Task: estimate the r2SCAN+rVV10 result for La8Ir3PdTe4 (#166).
Answer: mean ε2 over 800–2500 nm (interband only, no Drude term) 8.7

Q: What does r2SCAN+U give for La2MnVO6 (#14)?
A: The saturation magnetisation μ_0M_s is 0.56 T.

Q: What does r2SCAN+rVV10 give for Na2BaCaCl6 (#146)?
A: The cell volume per atom is 28 Å^3/atom.

Task: estimate the r2SCAN+U result for Pu(TeO3)2 (#14).
Answer: mean Pu Bader volume 15.8 Å^3, mean Te Bader volume 18.3 Å^3 and mean O Bader volume 14.2 Å^3

Task: estimate the r2SCAN result for TlCrSeO6 (#149).
Answer: modulus of the Cr atomic spin moment with SO coupling 2.24 μ_B

Q: What does r2SCAN give for RhSn (#194)?
A: The ε1 at 633 nm is -9.2 and the imaginary part of the relative permittivity at 633 nm is 13.

Q: What does r2SCAN give for Ga2SiF6 (#225)?
A: The ΔEf is -2.6 eV per atom.

Q: What does HSE06 give for AmTe (#225)?
A: The computed band gap is 0.0 eV.

Q: What does r2SCAN give for Y2Pd2Al (#15)?
A: The ε2^inter(3 eV) is 6.2 and the ε2^inter(5 eV) is 6.9.

Task: estimate the r2SCAN result for Sr2Cu4Zn5 (#12).
Answer: reflectance at a wavelength of 450 nm 62 %, reflectance at a wavelength of 550 nm 74 %, reflectance at a wavelength of 633 nm 76 % and reflectance at a wavelength of 650 nm 76 %

Q: What does r2SCAN give for CoRhAs (#129)?
A: The stiffness coefficient c11 is 271 GPa, the stiffness coefficient c12 is 145 GPa, the stiffness coefficient c13 is 155 GPa, the stiffness coefficient c33 is 377 GPa, the stiffness coefficient c44 is 62.1 GPa and the stiffness coefficient c66 is 91.7 GPa.

Task: estimate the r2SCAN result for Mn2AuGa (P4/mmm).
Answer: Drude plasma frequency 3.71 eV, root-mean-square Fermi velocity 4.73 ×10⁵ m/s, product of electrical resistivity ρ and carrier mean free path λ 18.2 ×10⁻¹⁶ Ω m², minimum plasma frequency 3.57 eV, Drude plasma energy (maximum over directions) 3.97 eV and resistivity–mean free path product along the best axis 14.9 ×10⁻¹⁶ Ω m²

Task: estimate the r2SCAN result for Mg2TaPt3 (#123).
Answer: bulk modulus B 161 GPa

Task: estimate the r2SCAN+rVV10 result for C19H16N2O (#2).
Answer: ΔEf 0.0 eV per atom

Task: estimate the r2SCAN result for La2Ru3PtGe4 (#115).
Answer: unscreened Drude ħω_p 3.26 eV, minimum unscreened plasma energy over polarizations 2.67 eV, ħω of the lowest plasmon 14.59 eV, total solar absorptance of an opaque surface 49 %, visible light transmission (VLT) through a 10 nm film 28 % and hyperbolic bandwidth 0.00 eV

Q: What does r2SCAN shifted to the HSE06 gap give for La2MgRuO6 (R-3)?
A: The computed absorption onset energy minus bandgap is 0.19 eV, the optical absorption edge at 10 μm⁻¹ (direct transitions only) is 2.09 eV, the optical absorption coefficient for vertical transitions at a wavelength of 589 nm is 22 per μm and the limiting efficiency of a 0.5-micrometre-thick solar cell based on the direct absorption spectrum is 9.3 %.